Simulation summary

[LAK on r2SCAN geometries] InGaZnO4 (amorphous, low density, 5.24 g/cm³), O atom (bonded to 1 In, 1 Ga and 1 Zn; 2.97 Å from the defect) at an O vacancy holding two H (charge 0; as two H on metals; the missing O was bonded to 2 In and 2 Zn; nearest metals Zn at 2.1 Å, In at 2.2 Å, Zn at 2.6 Å, In at 3.2 Å and Ga at 3.4 Å) (remark: such values missed their lab check; a learned potential made the glass; includes a lasting rearrangement of the glass): quadrupole coupling C_Q of ¹⁷O = 5.23 MHz